First-principles data

Crystal	Space group	Case	Functional	Remark	V/N [Å3/atom]
tetragonal Ga7AsSb6	I-4m2	-	HSE06	-	28.0
monoclinic ordered Sr0.5Ca0.5Bi2O4	Cm	-	MACE-MPA-0+D3(BJ) (machine-learned potential)	-	17.8
LiAg2SbSe4	I-4	-	r2SCAN0	-	26.5
tetragonal VCuCd2	P4/mmm	-	N12	not the ground state	16.8
hexagonal ordered Hf0.5Zr0.5C	P-6m2	-	MACE-MPA-0 (machine-learned potential)	-	12.9
AgAu4PbSn2	Pmm2	-	PBEsol	-	21.0
Fe3Ni7	C2/m	+4.5% biaxial strain in the (001) plane	PET-OMat-S (machine-learned potential)	-	11.7
orthorhombic Pd3ZnO6	Cmmm	uniaxially strained by -0.5% along [010]	r2SCAN	-	11.0
tetragonal ScHfGa	P4/nmm	-	PET-MAD-S 1.6 (machine-learned potential)	-	21.2
Mn16SnGe	C2/m	+3.6% uniaxial strain along [010]	PBEsol	-	11.2
YPdAl5	P4/mmm	+0.5% uniaxial strain along [100]	r2SCAN	-	18.3
tetragonal In3PAs2	I-4m2	-	LDA	-	26.3
tetragonal CrNbCN	P4/mmm	+0.8% (001) biaxial strain	SevenNet-l3i5 (machine-learned potential)	-	10.3
PtPd2Cu	P4/mmm	-	HSE06	-	14.3
triclinic ordered CaSb1.5As0.5P	P1	-	HSE06	-	26.5
tetragonal MgCu2I4	I-42m	-	r2SCAN	-	32.6